a 3-atom Sb cluster on bare rutile TiO2(110), unreacted with the surface / rev-vdW-DF2 (remark: the same calculation in r2SCAN+rVV10 missed its lab check; depends on the slab's thickness) / energy of the heaped or upright form less the flat-lying form 1.00 eV